With r2SCAN, we obtain for Zr3IrPdAuZn3 in #174 an energy of formation of -0.7 eV/atom.
With r2SCAN, we obtain for ZrNbB3 in #63 a states at the Fermi level of 0.15 per eV per atom.
Calculations on MgZr3Ti in #12 with r2SCAN yield a quadrupole coupling size (Ti) of 5.24 MHz and a highest NQR line (Ti) of 1.08 MHz.
With r2SCAN, we obtain for AgHgGe2O6 in C2/c an electrons per atom (filled shells, Ge 4p) of 1.0, a band centre from the valence band top (filled shells, Ge 4p) of -4.86 eV, an electrons per atom (filled shells, O 2p) of 5.0 and a band centre from the valence band top (filled shells, O 2p) of -3.23 eV.
Calculations on SrCaAgZn in #38 with r2SCAN yield a nearest neighbours (Ag–Zn) of 2.71 Å, a nearest neighbours (Ca–Ag) of 3.17 Å and a nearest neighbours (Sr–Ag) of 3.32 Å.
With r2SCAN, we obtain for HfNbMo6 in #38 a mean Bader basin volume (Hf) of 13.4 Å³, a mean Bader basin volume (Nb) of 14.8 Å³ and a mean Bader basin volume (Mo) of 17.2 Å³.
Calculations on EuNpO3 in Pnma with r²SCAN+U yield a magnetisation of 1.49 T.
Calculations on Ca2CuZn5 in #63 with r2SCAN yield an electrons per atom (filled shells, Cu 3d) of 9.9, a band centre from the Fermi level (filled shells, Cu 3d) of -2.87 eV, an electrons per atom (filled shells, Zn 3d) of 10 and a band centre from the Fermi level (filled shells, Zn 3d) of -7.44 eV.
With r²SCAN+rVV10, we obtain for C12H13NO8 in #2 an energy above hull of 145 meV/atom, a cohesive energy of 5.00 eV/atom and a density of 1.61 g/cm³.
With HSE06, we obtain for NiInSe2 in #9 a calculated band gap of 0.0 eV.
With r2SCAN, we obtain for Ba2Mg3Zn6 in Cmmm an absorption of a small sphere in water (400 to 700 nm) of 24 μm²/μm³ and an absorption of a small sphere in water (700 to 1350 nm) of 4.8 μm²/μm³.
Calculations on Mg2NiRhGe2 in #72 with r2SCAN yield a field gradient Vzz (Mg) of -1.21 ×10²¹ V/m², a field gradient's asymmetry (Mg) of 0.16, a quadrupole coupling size (Mg) of 5.83 MHz, a highest NQR line (Mg) of 1.74 MHz, a field gradient Vzz (Ni) of -1.40 ×10²¹ V/m² and a field gradient's asymmetry (Ni) of 0.06.
Calculations on CsGdZnSe3 in #63 with r²SCAN+rVV10 yield a quadrupole coupling size (Gd) of 177 MHz, a highest NQR line (Gd) of 89.4 MHz, a field gradient Vzz (Zn) of -3.94 ×10²¹ V/m², a field gradient's asymmetry (Zn) of 0.17, a quadrupole coupling size (Zn) of 11.6 MHz and a highest NQR line (Zn) of 3.47 MHz.
With r2SCAN, we obtain for RbLi3(NO3)4 in R32 a volume of 12 Å³/atom.
Calculations on Hf2RuRh in #51 with r2SCAN yield a mean Bader basin volume (Hf) of 13.1 Å³, a mean Bader basin volume (Ru) of 21.0 Å³ and a mean Bader basin volume (Rh) of 20.9 Å³.
Calculations on YCrF5 in #14 with r²SCAN+U yield an other spins edge below the valence band top of 4.11 eV and an other spins edge above the conduction band bottom of 0.18 eV.
With r2SCAN, we obtain for MnAsO2At in #11 a distance to the next valence band of its spin of 0.03 eV.
With r2SCAN, we obtain for Sc2CrRu3 in P63/mmc a width of hyperbolic range of 0.00 eV and a mean interband ε2 from 800 to 2500 nm of 61.
Calculations on YAg2BiS4 in P2/m with r²SCAN shifted to the HSE06 gap + spin-orbit coupling yield a refractive index at long wavelengths of 3.26, an electronic permittivity of 10.6, a refractive index at 589 nm of 4.63, a birefringence at long wavelengths of 0.245, a birefringence at 589 nm of 0.627 and an onset of direct absorption at 1 per μm of 1.94 eV.
Calculations on CuPS3 in #136 with r2SCAN yield a mean electron mass of 3.60 m_e.
Calculations on ordered Ba0.5Sr0.5Mg2 in #216 with r2SCAN yield an elastic constant (C11) of 40.6 GPa, an elastic constant (C12) of 16.9 GPa and an elastic constant (C44) of 17.1 GPa.
Calculations on Ca3Pd2Ag in #65 with r2SCAN yield an electrons per atom (filled shells, Pd 4d) of 9.7, a band centre from the Fermi level (filled shells, Pd 4d) of -2.76 eV, an electrons per atom (filled shells, Ag 4d) of 9.9 and a band centre from the Fermi level (filled shells, Ag 4d) of -5.19 eV.
With r2SCAN, we obtain for RbMn5Se8 in #12 a states at the Fermi level per eV per atom of its element (Mn 3d) of 0.32 and a states at the Fermi level per eV per atom of its element (Se 4p) of 0.56.
Calculations on In6Sn2Bi in C2/c with r2SCAN yield a field gradient Vzz (Sn) of -5.95 ×10²¹ V/m², a field gradient's asymmetry (Sn) of 0.67, a field gradient Vzz (Bi) of 6.07 ×10²¹ V/m², a field gradient's asymmetry (Bi) of 0.49, a quadrupole coupling size (Bi) of 62.0 MHz and a highest NQR line (Bi) of 10.1 MHz.